Simulation summary

According to hybrid DFT (HSE06), the nickel–zinc complex (Ni_i–Zn_Si) in Si (most favourable atomic arrangement for each defect charge) has a minimum principal component of the elastic dipole tensor, charge state -1, Fermi level at the valence band maximum (positive for expansion) of 1.5 eV, an intermediate principal value of the force dipole tensor (elastic dipole, positive for dilation of the crystal) in the -1 charge state, EF at the valence band top of 6.3 eV and a largest principal elastic dipole component, q = -1, Fermi level referenced to and set at the VBM (positive sign for lattice dilation) of 8.0 eV.

According to hybrid DFT (HSE06), the vacancy–yttrium complex (VGa–YGa) in GaP (ground-state configuration along the migration path) (remark: not checked against measurements) has a minimum principal component of the elastic dipole tensor, charge state -3, Fermi level at the valence band maximum (positive for expansion) of -5.3 eV, an intermediate principal value of the force dipole tensor (elastic dipole, positive for dilation of the crystal) in the -3 charge state, EF at the valence band top of 3.9 eV and a largest principal elastic dipole component, q = -3, Fermi level referenced to and set at the VBM (positive sign for lattice dilation) of 5.7 eV.

At the hybrid DFT (HSE06) level, Re on Si's site in 4H-SiC in P63mc (in its lowest form at each charge) (remark: not checked against measurements) shows a minimum principal component of the elastic dipole tensor, charge state -1, Fermi level at the valence band maximum (positive for expansion) of 9.6 eV, an intermediate principal value of the force dipole tensor (elastic dipole, positive for dilation of the crystal) in the -1 charge state, EF at the valence band top of 9.6 eV and a largest principal elastic dipole component, q = -1, Fermi level referenced to and set at the VBM (positive sign for lattice dilation) of 12.7 eV.

According to DD-r²SCAN, the sulfur–cadmium complex (SP–CdIn) in InP (most favourable atomic arrangement for each defect charge) has a minimum principal component of the elastic dipole tensor for q = 0 (positive = expansive) of 0.0 eV, a P2 (q = 0), elastic dipole tensor eigenvalue with P1 ≤ P2 ≤ P3 (positive for expansion) of 0.3 eV and a maximum eigenvalue of the elastic dipole tensor Pij for q = 0 (positive = expansive) of 0.3 eV.

At the DFT (r2SCAN) level, the vacancy–yttrium complex (VCa–YCa) in fluorite CaF2 (most favourable atomic arrangement for each defect charge) (remark: the supercell may bias an open shell's anisotropy; not checked against measurements) shows a minimum principal component of the elastic dipole tensor for q = 0 (positive = expansive) of -1.0 eV, a P2 (q = 0), elastic dipole tensor eigenvalue with P1 ≤ P2 ≤ P3 (positive for expansion) of 4.5 eV and a maximum eigenvalue of the elastic dipole tensor Pij for q = 0 (positive = expansive) of 4.7 eV.

According to hybrid DFT (HSE06), the vacancy–silicon complex (VIn–SiIn) in CuAu-I ordered In0.5Ga0.5As (ordered alloy, ground-state structure in each charge state) (remark: the spin is unsure; not checked against measurements) has a minimum principal component of the elastic dipole tensor for q = 0 (positive = expansive) of -18.6 eV, a P2 (q = 0), elastic dipole tensor eigenvalue with P1 ≤ P2 ≤ P3 (positive for expansion) of -14.1 eV and a maximum eigenvalue of the elastic dipole tensor Pij for q = 0 (positive = expansive) of -10.1 eV.

According to DFT (r2SCAN), C on O's site next to Zr on Al's site in alpha-Al2O3 in R-3c (in its lowest form at each charge) (remark: not checked against measurements) has a minimum principal component of the elastic dipole tensor, charge state -1, Fermi level at the valence band maximum (positive for expansion) of 18.1 eV, an intermediate principal value of the force dipole tensor (elastic dipole, positive for dilation of the crystal) in the -1 charge state, EF at the valence band top of 32.2 eV and a largest principal elastic dipole component, q = -1, Fermi level referenced to and set at the VBM (positive sign for lattice dilation) of 35.1 eV.

According to DFT (r2SCAN), the yttrium–aluminum complex (YHf–AlZr) in ordered Hf0.5Zr0.5O2 in Pc, No. 7 (ordered alloy, ground-state structure in each charge state) (remark: not checked against measurements) has a minimum principal component of the elastic dipole tensor, charge state -2, Fermi level at the valence band maximum (positive for expansion) of 1.6 eV, an intermediate principal value of the force dipole tensor (elastic dipole, positive for dilation of the crystal) in the -2 charge state, EF at the valence band top of 3.5 eV and a largest principal elastic dipole component, q = -2, Fermi level referenced to and set at the VBM (positive sign for lattice dilation) of 16.4 eV.

According to DFT (r2SCAN), zirconium at an interstitial site (Zr_i) in Si2N2O in Cmc21, No. 36 (ground-state configuration along the migration path) (remark: the supercell may bias an open shell's anisotropy; not checked against measurements) has a minimum principal component of the elastic dipole tensor, charge state +2, Fermi level at the valence band maximum (positive for expansion) of -5.4 eV, an intermediate principal value of the force dipole tensor (elastic dipole, positive for dilation of the crystal) in the +2 charge state, EF at the valence band top of -1.1 eV and a largest principal elastic dipole component, q = +2, Fermi level referenced to and set at the VBM (positive sign for lattice dilation) of 5.9 eV.

At the DD-r²SCAN level, molybdenum at the tin position (MoSn) in rutile SnO2 in P42/mnm, No. 136 (most favourable atomic arrangement for each defect charge) (remark: the supercell may bias an open shell's anisotropy; not checked against measurements) shows a minimum principal component of the elastic dipole tensor, charge state +1, Fermi level at the valence band maximum (positive for expansion) of -7.6 eV, an intermediate principal value of the force dipole tensor (elastic dipole, positive for dilation of the crystal) in the +1 charge state, EF at the valence band top of -4.8 eV and a largest principal elastic dipole component, q = +1, Fermi level referenced to and set at the VBM (positive sign for lattice dilation) of -3.8 eV.

According to DFT (r2SCAN), Au on Si's site in zinc-blende SiGe in F-43m (an ordered alloy, in its lowest form at each charge) (remark: the spin is unsure; not checked against measurements) has a minimum principal component of the elastic dipole tensor, charge state +1, Fermi level at the valence band maximum (positive for expansion) of -1.4 eV, an intermediate principal value of the force dipole tensor (elastic dipole, positive for dilation of the crystal) in the +1 charge state, EF at the valence band top of -1.4 eV and a largest principal elastic dipole component, q = +1, Fermi level referenced to and set at the VBM (positive sign for lattice dilation) of 11.3 eV.

At the DD-r²SCAN level, the tantalum–aluminum complex (TaHf–AlHf) in HfO2 in Pca21, No. 29 (most favourable atomic arrangement for each defect charge) (remark: not checked against measurements) shows a minimum principal component of the elastic dipole tensor for q = 0 (positive = expansive) of -15.2 eV, a P2 (q = 0), elastic dipole tensor eigenvalue with P1 ≤ P2 ≤ P3 (positive for expansion) of -12.3 eV and a maximum eigenvalue of the elastic dipole tensor Pij for q = 0 (positive = expansive) of -1.5 eV.

At the hybrid DFT (HSE06) level, a complex of the B vacancy and a substitutional Zn impurity at the B site in c-BN (at the energy minimum of the migration path) (remark: the pair may not be bound; not checked against measurements) shows a minimum principal component of the elastic dipole tensor, charge state -4, Fermi level at the valence band maximum (positive for expansion) of 36.0 eV, an intermediate principal value of the force dipole tensor (elastic dipole, positive for dilation of the crystal) in the -4 charge state, EF at the valence band top of 36.5 eV and a largest principal elastic dipole component, q = -4, Fermi level referenced to and set at the VBM (positive sign for lattice dilation) of 37.3 eV.

At the DD-r²SCAN level, the zirconium–sulfur complex (ZrAl–SN) in AlN (most favourable atomic arrangement for each defect charge) (remark: not checked against measurements) shows a minimum principal component of the elastic dipole tensor for q = 0 (positive = expansive) of 27.4 eV, a P2 (q = 0), elastic dipole tensor eigenvalue with P1 ≤ P2 ≤ P3 (positive for expansion) of 32.7 eV and a maximum eigenvalue of the elastic dipole tensor Pij for q = 0 (positive = expansive) of 32.7 eV.

According to hybrid DFT (HSE06), the vacancy–beryllium complex (VMg–BeMg) in MgO (ground-state configuration along the migration path) (remark: a rival form or path lies close; not checked against measurements) has a minimum principal component of the elastic dipole tensor, charge state -2, Fermi level at the valence band maximum (positive for expansion) of -0.4 eV, an intermediate principal value of the force dipole tensor (elastic dipole, positive for dilation of the crystal) in the -2 charge state, EF at the valence band top of 1.0 eV and a largest principal elastic dipole component, q = -2, Fermi level referenced to and set at the VBM (positive sign for lattice dilation) of 6.4 eV.

According to HSEsol, Mg on Ga's site next to a vacancy of As in zinc-blende GaAs in F-43m (in its lowest form at each charge) (remark: the spin is unsure) has a minimum principal component of the elastic dipole tensor, charge state -2, Fermi level at the valence band maximum (positive for expansion) of -16.2 eV, an intermediate principal value of the force dipole tensor (elastic dipole, positive for dilation of the crystal) in the -2 charge state, EF at the valence band top of -12.9 eV and a largest principal elastic dipole component, q = -2, Fermi level referenced to and set at the VBM (positive sign for lattice dilation) of -0.7 eV.

According to DFT (r2SCAN), the titanium–nitrogen complex (TiHf–NO) in HfSiO4 in I41/amd, No. 141 (most favourable atomic arrangement for each defect charge) (remark: not checked against measurements) has a minimum principal component of the elastic dipole tensor, charge state -1, Fermi level at the valence band maximum (positive for expansion) of -4.7 eV, an intermediate principal value of the force dipole tensor (elastic dipole, positive for dilation of the crystal) in the -1 charge state, EF at the valence band top of -4.3 eV and a largest principal elastic dipole component, q = -1, Fermi level referenced to and set at the VBM (positive sign for lattice dilation) of 0.8 eV.

According to hybrid DFT (HSE06), Mg on C's site next to S on C's site in C in Fd-3m (in its lowest form at each charge) (remark: the spin is unsure) has a minimum principal component of the elastic dipole tensor, charge state +2, Fermi level at the valence band maximum (positive for expansion) of 30.3 eV, an intermediate principal value of the force dipole tensor (elastic dipole, positive for dilation of the crystal) in the +2 charge state, EF at the valence band top of 57.6 eV and a largest principal elastic dipole component, q = +2, Fermi level referenced to and set at the VBM (positive sign for lattice dilation) of 57.6 eV.

At the DFT (r2SCAN) level, Ga on In's site next to interstitial F in bixbyite In2O3 in Ia-3 (in its lowest form at each charge) (remark: the supercell may bias an open shell's anisotropy; not checked against measurements) shows a minimum principal component of the elastic dipole tensor for q = 0 (positive = expansive) of -5.0 eV, a P2 (q = 0), elastic dipole tensor eigenvalue with P1 ≤ P2 ≤ P3 (positive for expansion) of -1.5 eV and a maximum eigenvalue of the elastic dipole tensor Pij for q = 0 (positive = expansive) of 3.7 eV.

At the DD-r²SCAN level, the gallium–gallium complex (GaSb–GaSb) in GaSb (most favourable atomic arrangement for each defect charge) (remark: the pair may not be bound; not checked against measurements) shows a minimum principal component of the elastic dipole tensor, charge state -3, Fermi level at the valence band maximum (positive for expansion) of -9.6 eV, an intermediate principal value of the force dipole tensor (elastic dipole, positive for dilation of the crystal) in the -3 charge state, EF at the valence band top of -3.6 eV and a largest principal elastic dipole component, q = -3, Fermi level referenced to and set at the VBM (positive sign for lattice dilation) of -3.0 eV.

According to DFT (r2SCAN), the sulfur–indium complex (SGe–InGe) in Ge (most favourable atomic arrangement for each defect charge) has a minimum principal component of the elastic dipole tensor for q = 0 (positive = expansive) of 2.3 eV, a P2 (q = 0), elastic dipole tensor eigenvalue with P1 ≤ P2 ≤ P3 (positive for expansion) of 8.9 eV and a maximum eigenvalue of the elastic dipole tensor Pij for q = 0 (positive = expansive) of 8.9 eV.

At the DFT (r2SCAN) level, the zinc–sulfur complex (Zn_i–S_O) in ZnO (most favourable atomic arrangement for each defect charge) (remark: not checked against measurements) shows a minimum principal component of the elastic dipole tensor, charge state +2, Fermi level at the valence band maximum (positive for expansion) of 24.0 eV, an intermediate principal value of the force dipole tensor (elastic dipole, positive for dilation of the crystal) in the +2 charge state, EF at the valence band top of 25.6 eV and a largest principal elastic dipole component, q = +2, Fermi level referenced to and set at the VBM (positive sign for lattice dilation) of 26.2 eV.

According to DD-r²SCAN, the zirconium–fluorine complex (ZrSc–FO) in bixbyite Sc2O3 (most favourable atomic arrangement for each defect charge) (remark: not checked against measurements) has a minimum principal component of the elastic dipole tensor for q = 0 (positive = expansive) of 6.6 eV, a P2 (q = 0), elastic dipole tensor eigenvalue with P1 ≤ P2 ≤ P3 (positive for expansion) of 8.9 eV and a maximum eigenvalue of the elastic dipole tensor Pij for q = 0 (positive = expansive) of 9.6 eV.

According to DFT (r2SCAN), Ca on Ga's site next to a vacancy of O in β-Ga2O3 in C2/m (in its lowest form at each charge) (remark: not checked against measurements) has a minimum principal component of the elastic dipole tensor, charge state -1, Fermi level at the valence band maximum (positive for expansion) of 3.4 eV, an intermediate principal value of the force dipole tensor (elastic dipole, positive for dilation of the crystal) in the -1 charge state, EF at the valence band top of 8.6 eV and a largest principal elastic dipole component, q = -1, Fermi level referenced to and set at the VBM (positive sign for lattice dilation) of 8.9 eV.

According to DFT (r2SCAN), the vacancy–fluorine complex (VN–FN) in B1 ZrN (ground-state configuration along the migration path) (remark: not checked against measurements) has a minimum principal component of the elastic dipole tensor (positive = expansive) of 5.2 eV, an intermediate principal elastic dipole component (sign convention: positive = expansive) of 7.3 eV and a largest principal value of the elastic dipole tensor (positive for lattice expansion) of 7.5 eV.

According to DFT (PBEsol), gallium at an interstitial site (Ga_i) in cubic Y2O3 in Ia-3, No. 206 (ground-state configuration along the migration path) (remark: not checked against measurements) has a minimum principal component of the elastic dipole tensor, charge state +3, Fermi level at the valence band maximum (positive for expansion) of 12.6 eV, an intermediate principal value of the force dipole tensor (elastic dipole, positive for dilation of the crystal) in the +3 charge state, EF at the valence band top of 14.7 eV and a largest principal elastic dipole component, q = +3, Fermi level referenced to and set at the VBM (positive sign for lattice dilation) of 17.6 eV.

At the hybrid DFT (HSE06) level, the silicon–silicon complex (SiZr–SiZr) in monoclinic ZrO2 in P21/c, No. 14 (most favourable atomic arrangement for each defect charge) (remark: not checked against measurements) shows a minimum principal component of the elastic dipole tensor for q = 0 (positive = expansive) of -24.6 eV, a P2 (q = 0), elastic dipole tensor eigenvalue with P1 ≤ P2 ≤ P3 (positive for expansion) of -10.8 eV and a maximum eigenvalue of the elastic dipole tensor Pij for q = 0 (positive = expansive) of 1.8 eV.

At the hybrid DFT (HSE06) level, the vacancy–tellurium complex (VAl–TeAs) in AlAs (most favourable atomic arrangement for each defect charge) (remark: the spin is unsure; not checked against measurements) shows a minimum principal component of the elastic dipole tensor for q = 0 (positive = expansive) of -0.4 eV, a P2 (q = 0), elastic dipole tensor eigenvalue with P1 ≤ P2 ≤ P3 (positive for expansion) of 0.0 eV and a maximum eigenvalue of the elastic dipole tensor Pij for q = 0 (positive = expansive) of 3.5 eV.

At the DFT (r2SCAN) level, lithium at an interstitial site (Li_i) in wurtzite BeO in P63mc, No. 186 (ground-state configuration along the migration path) (remark: not checked against measurements) shows a minimum principal component of the elastic dipole tensor, charge state +1, Fermi level at the valence band maximum (positive for expansion) of 5.9 eV, an intermediate principal value of the force dipole tensor (elastic dipole, positive for dilation of the crystal) in the +1 charge state, EF at the valence band top of 5.9 eV and a largest principal elastic dipole component, q = +1, Fermi level referenced to and set at the VBM (positive sign for lattice dilation) of 9.8 eV.

According to DFT (r2SCAN), the zirconium–sulfur complex (ZrSi–SO) in quartz (SiO2) in P3221, No. 154 (most favourable atomic arrangement for each defect charge) (remark: the supercell may bias an open shell's anisotropy; not checked against measurements) has a minimum principal component of the elastic dipole tensor, charge state +1, Fermi level at the valence band maximum (positive for expansion) of -0.6 eV, an intermediate principal value of the force dipole tensor (elastic dipole, positive for dilation of the crystal) in the +1 charge state, EF at the valence band top of 4.9 eV and a largest principal elastic dipole component, q = +1, Fermi level referenced to and set at the VBM (positive sign for lattice dilation) of 14.5 eV.

At the DD-r²SCAN level, C on N's site next to Mg on Si's site in beta-Si3N4 in P63/m (in its lowest form at each charge) (remark: not checked against measurements) shows a minimum principal component of the elastic dipole tensor, charge state -1, Fermi level at the valence band maximum (positive for expansion) of 4.4 eV, an intermediate principal value of the force dipole tensor (elastic dipole, positive for dilation of the crystal) in the -1 charge state, EF at the valence band top of 18.0 eV and a largest principal elastic dipole component, q = -1, Fermi level referenced to and set at the VBM (positive sign for lattice dilation) of 24.4 eV.

According to DD-r²SCAN, the zinc–fluorine complex (ZnGa–FN) in GaN (most favourable atomic arrangement for each defect charge) (remark: not checked against measurements) has a minimum principal component of the elastic dipole tensor, charge state +1, Fermi level at the valence band maximum (positive for expansion) of 5.7 eV, an intermediate principal value of the force dipole tensor (elastic dipole, positive for dilation of the crystal) in the +1 charge state, EF at the valence band top of 9.1 eV and a largest principal elastic dipole component, q = +1, Fermi level referenced to and set at the VBM (positive sign for lattice dilation) of 9.2 eV.